First-principles data

## HfZrO4 (Pc), Mg migration by the interstitial mechanism, an ordered alloy, path: the lowest for long-range travel along one line, charge +2
HSE06 hybrid DFT results
remark: a rival form or path lies close; not checked against measurements
minimum eigenvalue of ΔPij = Pij(saddle) − ⟨Pij(ground state)⟩, averaged over orientations, P being the elastic dipole tensor (positive for expansion): -13.1 eV
middle eigenvalue of ΔP = P_saddle − ⟨P_ground state⟩, with ⟨ ⟩ the average over orientations (positive for lattice expansion): -2.3 eV
highest principal value of the activation elastic dipole tensor (saddle point minus orientation-averaged ground state, positive for expansion): 8.6 eV

## wurtzite GaN (#186), Vac(Ga)-mediated Sc(Ga) diffusion, path: the lowest for long-range travel within one plane, charge -3
r2SCAN meta-GGA results
remark: a rival form or path lies close; not checked against measurements
minimum eigenvalue of ΔPij = Pij(saddle) − ⟨Pij(ground state)⟩, averaged over orientations, P being the elastic dipole tensor (positive for expansion): -12.5 eV
middle eigenvalue of ΔP = P_saddle − ⟨P_ground state⟩, with ⟨ ⟩ the average over orientations (positive for lattice expansion): 0.1 eV
highest principal value of the activation elastic dipole tensor (saddle point minus orientation-averaged ground state, positive for expansion): 5.0 eV

## ferroelectric orthorhombic HfO2, Vac(O)-mediated F(O) diffusion, path: the lowest for long-range travel along one line, charge +3
r2SCAN meta-GGA results
remark: the pair may not be bound; a rival form or path lies close; not checked against measurements
minimum eigenvalue of ΔPij = Pij(saddle) − ⟨Pij(ground state)⟩, averaged over orientations, P being the elastic dipole tensor (positive for expansion): -3.2 eV
middle eigenvalue of ΔP = P_saddle − ⟨P_ground state⟩, with ⟨ ⟩ the average over orientations (positive for lattice expansion): -0.7 eV
highest principal value of the activation elastic dipole tensor (saddle point minus orientation-averaged ground state, positive for expansion): 9.9 eV

## rutile GeO2 (P42/mnm), Mn migration by the interstitial mechanism, path: the lowest for long-range travel along one line, charge +3
HSE06 hybrid DFT results
remark: the supercell may bias an open shell's anisotropy; not checked against measurements
minimum eigenvalue of ΔPij = Pij(saddle) − ⟨Pij(ground state)⟩, averaged over orientations, P being the elastic dipole tensor (positive for expansion): -1.8 eV
middle eigenvalue of ΔP = P_saddle − ⟨P_ground state⟩, with ⟨ ⟩ the average over orientations (positive for lattice expansion): 2.7 eV
highest principal value of the activation elastic dipole tensor (saddle point minus orientation-averaged ground state, positive for expansion): 2.7 eV

## wurtzite AlN (#186), Vac(N)-mediated As(N) diffusion, path: the lowest for long-range travel within one plane, charge +1
r2SCAN meta-GGA results
remark: a rival form or path lies close; not checked against measurements
minimum eigenvalue of ΔPij = Pij(saddle) − ⟨Pij(ground state)⟩, averaged over orientations, P being the elastic dipole tensor (positive for expansion): -2.1 eV
middle eigenvalue of ΔP = P_saddle − ⟨P_ground state⟩, with ⟨ ⟩ the average over orientations (positive for lattice expansion): 1.7 eV
highest principal value of the activation elastic dipole tensor (saddle point minus orientation-averaged ground state, positive for expansion): 18.9 eV

## diamond-cubic Ge (Fd-3m), Se migration by the vacancy mechanism, path: the lowest for long-range travel, on Ge's site, paired with a vacancy of Ge, charge -2
DFT (PBEsol) results
remark: the same calculation in r2SCAN missed its lab check
minimum eigenvalue of ΔPij = Pij(saddle) − ⟨Pij(ground state)⟩, averaged over orientations, P being the elastic dipole tensor (positive for expansion): -4.6 eV
middle eigenvalue of ΔP = P_saddle − ⟨P_ground state⟩, with ⟨ ⟩ the average over orientations (positive for lattice expansion): -0.4 eV
highest principal value of the activation elastic dipole tensor (saddle point minus orientation-averaged ground state, positive for expansion): 1.7 eV

## C54 TiSi2 (#70), Vac(Ti)-mediated Ge(Ti) diffusion, path: the lowest for long-range travel along one line
DFT (PBEsol) results
remark: a rival form or path lies close; not checked against measurements
minimum eigenvalue of ΔPij = Pij(saddle) − ⟨Pij(ground state)⟩, averaged over orientations, P being the elastic dipole tensor (positive for expansion): 6.6 eV
middle eigenvalue of ΔP = P_saddle − ⟨P_ground state⟩, with ⟨ ⟩ the average over orientations (positive for lattice expansion): 13.0 eV
highest principal value of the activation elastic dipole tensor (saddle point minus orientation-averaged ground state, positive for expansion): 15.9 eV

## C (Fd-3m), Ti migration by the interstitial mechanism, path: the lowest for long-range travel, charge 0
DFT (PBEsol) results
remark: the same calculation in r2SCAN missed its lab check
minimum eigenvalue of ΔPij = Pij(saddle) − ⟨Pij(ground state)⟩, averaged over orientations, P being the elastic dipole tensor (positive for expansion): -49.7 eV
middle eigenvalue of ΔP = P_saddle − ⟨P_ground state⟩, with ⟨ ⟩ the average over orientations (positive for lattice expansion): 25.0 eV
highest principal value of the activation elastic dipole tensor (saddle point minus orientation-averaged ground state, positive for expansion): 25.0 eV

## zinc-blende ZnS (F-43m), Cu migration by the interstitial mechanism, path: the lowest for long-range travel, charge +1
r2SCAN meta-GGA results
remark: not checked against measurements
minimum eigenvalue of ΔPij = Pij(saddle) − ⟨Pij(ground state)⟩, averaged over orientations, P being the elastic dipole tensor (positive for expansion): -1.5 eV
middle eigenvalue of ΔP = P_saddle − ⟨P_ground state⟩, with ⟨ ⟩ the average over orientations (positive for lattice expansion): -0.8 eV
highest principal value of the activation elastic dipole tensor (saddle point minus orientation-averaged ground state, positive for expansion): -0.3 eV

## α-quartz SiO2 (P3221), Be migration by the interstitial mechanism, path: the lowest for long-range travel along one line, charge +2
HSE06 hybrid DFT results
remark: not checked against measurements
minimum eigenvalue of ΔPij = Pij(saddle) − ⟨Pij(ground state)⟩, averaged over orientations, P being the elastic dipole tensor (positive for expansion): -3.4 eV
middle eigenvalue of ΔP = P_saddle − ⟨P_ground state⟩, with ⟨ ⟩ the average over orientations (positive for lattice expansion): -0.8 eV
highest principal value of the activation elastic dipole tensor (saddle point minus orientation-averaged ground state, positive for expansion): 0.6 eV

## hexagonal La2O3, H interstitial migration, path: the lowest for long-range travel within one plane, charge -1
r2SCAN meta-GGA results
remark: not checked against measurements
minimum eigenvalue of ΔPij = Pij(saddle) − ⟨Pij(ground state)⟩, averaged over orientations, P being the elastic dipole tensor (positive for expansion): -1.3 eV
middle eigenvalue of ΔP = P_saddle − ⟨P_ground state⟩, with ⟨ ⟩ the average over orientations (positive for lattice expansion): 8.5 eV
highest principal value of the activation elastic dipole tensor (saddle point minus orientation-averaged ground state, positive for expansion): 11.6 eV

## 4H-SiC (#186), Vac(Si)-mediated Sb(Si) diffusion, path: the lowest for long-range travel within one plane, charge +1
HSE06 hybrid DFT results
remark: a rival form or path lies close; the supercell may bias an open shell's anisotropy; not checked against measurements
minimum eigenvalue of ΔPij = Pij(saddle) − ⟨Pij(ground state)⟩, averaged over orientations, P being the elastic dipole tensor (positive for expansion): 6.7 eV
middle eigenvalue of ΔP = P_saddle − ⟨P_ground state⟩, with ⟨ ⟩ the average over orientations (positive for lattice expansion): 9.6 eV
highest principal value of the activation elastic dipole tensor (saddle point minus orientation-averaged ground state, positive for expansion): 34.3 eV